Computed values

TiCrAs (P-62m), (10-10) surface, 17.0 Å film by r2SCAN (remark: doubtful) -> surface energy σ 1.62 J m-2
B₄CO₄ (I-4), (110)-oriented surface, 8.1 Å thin film by r²SCAN+D4 -> surface energy σ 1.42 J m-2
Cd5S2SeTe2 (Cm), (010) surface, 6.5 Å film by HSE06 -> surface energy σ 0.31 J m-2
VCr7 (I4/mmm), (100) surface, 4.0 Å film by vdW-DF2 (remark: doubtful: it includes the strain energy of another functional's geometry) -> surface energy σ 2.68 J m-2
Zr₄CuAs (P4/mcc), (101)-oriented surface, 8.3 Å thin film by HSE12 (remark: doubtful: it includes the strain energy of another functional's geometry) -> surface energy σ 1.75 J m-2
CuP₄ (P2₁/c), (010)-oriented surface, 4.8 Å thin film by r2SCAN -> surface energy σ 0.85 J m-2
Mo₃CoNi₂Si₃ (Imm2), (100)-oriented surface, 5.5 Å thin film by HSE06 (remark: doubtful: it includes the strain energy of another functional's geometry) -> surface energy σ 2.07 J m-2
La₂Co₂Ge₂N (C2/m), (010)-oriented surface, 5.9 Å thin film by SevenNet-0 (machine-learned potential) -> surface energy σ 1.07 J m-2
HfTa₄Nb₅ (P4/mmm), (101)-oriented surface, 6.4 Å thin film by HSE06 (remark: doubtful: it includes the strain energy of another functional's geometry) -> surface energy σ 2.47 J m-2
La₂TaN₃O (Immm), (100)-oriented surface, 7.9 Å thin film by MACE-MPA-0 (machine-learned potential) -> surface energy σ 0.97 J m-2
ordered Cd₀.₇₅Zn₀.₂₅S₀.₅Se₀.₅ (Amm2), (010)-oriented surface, 15.8 Å thin film by LDA (remark: doubtful: it includes the strain energy of another functional's geometry) -> surface energy σ 0.53 J m-2
NbRhPt₃ (Cmcm), (001)-oriented surface, 7.7 Å thin film by HSE06 (remark: doubtful: it includes the strain energy of another functional's geometry) -> surface energy σ 2.49 J m-2
CaY₂Te₃ (Immm), (010)-oriented surface, 9.2 Å thin film by PET-MAD-S 1.6 (machine-learned potential) -> surface energy σ 0.38 J m-2
Nb₈W₂Mo (C2/m), (100)-oriented surface, 11.5 Å thin film by PBEsol -> surface energy σ 3.21 J m-2
Sc₂Ti₂Sn₂O (I4/mmm), (100)-oriented surface, 10.3 Å thin film by PBEsol -> surface energy σ 1.53 J m-2
CaAlSiH (P3m1), (11-20)-oriented surface, 6.2 Å thin film by LDA (remark: doubtful: it includes the strain energy of another functional's geometry) -> surface energy σ 1.16 J m-2
GaP (P4₂/mnm), (001)-oriented surface, 7.7 Å thin film by PBEsol+D3 (remark: doubtful: it includes the strain energy of another functional's geometry) -> surface energy σ 0.98 J m-2 [experimental value: GaP (F-43m): surface energy = 2.6 J/m² (single crystal, (100) face, indentation bend fracture)]
ordered In₀.₅Ga₀.₅P₀.₅Sb₀.₅ (Pmm2), (100)-oriented surface, 14.7 Å thin film by r²SCAN+rVV10 -> surface energy σ 0.52 J m-2
Ta₂NbC₃ (P-3m1), (10-10)-oriented surface, 10.9 Å thin film by MS1 (remark: doubtful: it includes the strain energy of another functional's geometry) -> surface energy σ 3.24 J m-2
Mg₆In₂Ga (P-62m), (10-10)-oriented surface, 13.9 Å thin film by HSE06 (remark: doubtful: it includes the strain energy of another functional's geometry) -> surface energy σ 0.66 J m-2
ScCuOS (P4/nmm), (100) surface, 7.2 Å film by r2SCAN (remark: doubtful: the cells may differ in a second way, such as a distortion that only some of them made, so their differences needn't come from the stated change) -> surface energy σ 0.79 J m-2
IrB (Cmcm), (100) surface, 4.0 Å film by HSE06 (remark: doubtful: it includes the strain energy of another functional's geometry) -> surface energy σ 2.74 J m-2
PtAu₃ (R-3m), (11-20)-oriented surface, 8.5 Å thin film by r²SCAN+SOC (remark: doubtful: it includes the strain energy of another functional's geometry) -> surface energy σ 1.38 J m-2
NbW₂Mo (F-43m), (110)-oriented surface, 11.2 Å thin film by r²SCAN+SOC -> surface energy σ 3.16 J m-2